Computed values

Ta8W3Re5S2 (P4mm) / r2SCAN / net spin moment 0.00 μB/atom